hybrid DFT (HSE06) gives a (101̄0)-oriented SiP₂O₇ surface (space group P6₃/m) (2 O (out of P₂O₃) termination above P₂O (out of P₂O₃) and 2 O, from the bulk band edges) an IP of 12.79 eV.

r2SCAN+rVV10 with HSE06 band edges predicts that Cd₃MgTe₄ (space group P4̄3m) has a p-type limit of EF − EV of 0.01 eV and an n-type doping limit (E_CBM − EF) of -0.10 eV.

DFT (r2SCAN) predicts that a (010)-oriented Ag₂S₂O₇ surface (space group P1̄) (O termination above O) has a Δz of surface O (positive away from the slab center) of 0.12 Å.

r2SCAN with HSE06 band edges predicts that a tellurium vacancy in AlYTeO₆ (space group P3̄1c) has a zero-phonon energy for hole capture at a centre of charge -2 of 3.03 eV, a relaxation energy for hole capture in charge state -2 of 1.01 eV, an emission peak energy for radiative hole capture in charge state -2 of 2.02 eV and a full width at half maximum of the emission band at 300 K for hole capture at charge -2 of 0.61 eV.

hybrid DFT (HSE06) gives the complex formed by a tantalum-on-hafnium substitution and a sulfur-on-oxygen substitution in monoclinic HfO₂ (remark: a level of S_O–Ta_Hf may be missing) a total spin moment for q = +3 of 0 Bohr magnetons, a total spin moment for q = +1 of 0 Bohr magnetons, a total spin moment for q = 0 of 1 Bohr magnetons and a total spin moment for q = -1 of 2 Bohr magnetons.

hybrid DFT (HSE06) gives a (001)-oriented Nb₁₃CuO₃₃ surface (space group C2/m) (a half layer of NbO termination above O, from the bulk band edges) an electron affinity (EA) of 5.48 eV.

DFT (r2SCAN) gives the (100) surface of Cr3CAs (space group Cmcm) (ending in Cr3CAs over Cr3CAs) a surface energy γ of 1.80 J m-2.

r2SCAN with HSE06 band edges gives Sn on Bi's site in Bi3Al5O12 (space group Ia-3d) (in the growth that favours it most) an energy of defect formation with the Fermi level at the gap centre of 1.91 eV.